Within transition-state theory on r²SCAN+rVV10, the reaction C6H6N* + NH3 → aniline + NH2* at a full inhibitor layer of aniline (bound by aniline → C6H6N* + ½ H2; 2.7 per nm²) on clean W(110) (1.48 nm² surface unit cell, gas-phase pressure of 10 Pa) (remark: this method missed its lab check on layers' densities and losses; includes a rearrangement of the surface) is found to have a k<sub>B</sub> T² d ln k/dT for the reaction from the adsorbed state at 250 °C of 0.62 eV, a log10 A (s⁻¹), reaction from the adsorbed state, 250 °C of 12.6 and a decadic logarithm of the rate coefficient in s⁻¹ for reaction out of the adsorbed state at 250 °C of 6.6.
Within r²SCAN+rVV10, the reaction Ru(tmm)(CO)3 → Ru(tmm)(CO)2* + CO (Ru(tmm)(CO)3 = tricarbonyl(trimethylenemethane)ruthenium) at a full inhibitor layer of aniline (bound by aniline → C6H6N* + H*; 1.7 per nm²), less one molecule per cell, on bare amorphous HfO<sub>2</sub> surface (lateral cell area: 1.19 nm²) (remark: not checked against measurements; one patch of a glass that a learned potential made; the reference layer relaxed to a lower form) is found to have an E<sub>TS</sub> − E(separated reactants) of 0.30 eV, an activation energy E<sub>a</sub> referenced to the adsorbed state of 1.42 eV, an increase in TS energy caused by the inhibitor, relative to the uninhibited surface, each at its best site of 0.16 eV, a ΔE, separated reactants → adsorbed products of -0.17 eV and a ΔE, separated reactants → separated products of 0.32 eV.
Within r²SCAN+rVV10, MoCl5 adsorbed on a full inhibitor layer of pentanenitrile (bound by BuCN → C5H8N* + ½ H2; 2.8 per nm²), less one molecule per cell, on bare (100) face of TiN (lateral cell area: 1.78 nm²) (remark: not checked against measurements; its electronic state is in doubt) is found to have an energy of molecular adsorption, with negative values meaning bound of -5.62 eV.
Within r²SCAN+rVV10, the reaction [C6H5O]* + HfCl4 → Cl* + [C6H5O]HfCl3 at a full inhibitor layer of phenol (bound by phenol + OH* → C6H5O* + H2O; 4.1 per nm²) on amorphous SiO2 with 4.1 OH per nm² (1.45 nm² cell) (remark: one patch of a glass that a learned potential made; the slab has a lower form) is found to have a reacting Hf-O distance at the transition state of 2.32 Å, a reacting Cl-Si distance at the transition state of 2.47 Å, a reacting Hf-Cl distance at the transition state of 2.50 Å and a reacting O-Si distance at the transition state of 1.80 Å.
Within transition-state theory on r²SCAN+rVV10, HfCl4 adsorbed on a full inhibitor layer of (dimethylamino)trimethylsilane (bound by SiMe3(NMe2) → SiC3H9* + C2H6N*; 1.1 per nm²), less one molecule per cell, on Ru(0001)-(2×2)-O (0.25 ML, hcp sites) (lateral cell area: 1.76 nm²) (remark: not checked against measurements; with estimated vibrations) is found to have an Arrhenius parameter E<sub>a</sub> of molecular desorption at 250 °C of 2.96 eV, a log₁₀ of the Arrhenius prefactor for desorption of the intact molecule, in s⁻¹, at 250 °C of 17.3, a common logarithm of k<sub>des</sub> in s⁻¹ for the molecularly adsorbed species leaving intact at 150 °C of -18.0, a common logarithm of k<sub>des</sub> in s⁻¹ for the molecularly adsorbed species leaving intact at 250 °C of -11.2 and a common logarithm of k<sub>des</sub> in s⁻¹ for the molecularly adsorbed species leaving intact at 350 °C of -6.7.